Simulation summary

- C6* chain cleavage to CCCCC* and C* on Ru(0001), chain-C6: a chain of bare carbon atoms: rev-vdW-DF2 C–C separation in the transition state of the bond undergoing scission 2.00 Å, magnitude of the imaginary vibrational wavenumber at the saddle point, slab kept rigid 426 cm^-1, q_Bader(ads) at the TS -1.71 e, zero-point energy correction to the forward activation energy -0.05 eV